crystal; space group; functional; energy of mixing from HfZrTi2O8 and HfZrSi2O8 in the I-4 structure [meV/atom]
HfZrTiSiO8; I-4; MACE-MPA-0 (machine-learned potential); 1.689